Simulation summary

| formula | symmetry | method | remark | top optical phonon [cm-1] |
|---|---|---|---|---|
| Fe3Co2Ni | P4/mmm | GGA-PBE | without LO-TO splitting | 268 |
| CoIrSi₂ | P2₁ | GGA-PBEsol | without LO-TO splitting | 423 |
| Si₆VW₂ | C2/m | MACE-MPA-0 (machine-learned potential) | without LO-TO splitting | 392 |
| SnSi2Ge3 | Cm | PET-OMat-S (machine-learned potential) | without LO-TO splitting | 443 |
| CoCuAl2 | P4/mmm | PET-OMat-S (machine-learned potential) | without LO-TO splitting | 354 |
| AsLiSe₂ | C2/m | GGA-PBEsol | without LO-TO splitting | 263 |
| Ni₃Pd₂ | Immm | MEAM (force field) | without LO-TO splitting | 270 |
| MnVO4 | Cmmm | SevenNet-l3i5 (machine-learned potential) | without LO-TO splitting | 667 |
| AlO₃Sc | R3c | rigid-ion Morse (force field) | without LO-TO splitting | 827 |
| CuNiSi | F-43m | PET-OMat-S (machine-learned potential) | without LO-TO splitting | 307 |
| InAlCO | P3m1 | MACE-MPA-0 (machine-learned potential) | without LO-TO splitting | 561 |
| CoF₄Mn | Cmmm | PET-OMat-S (machine-learned potential) | not the ground state; without LO-TO splitting | 470 |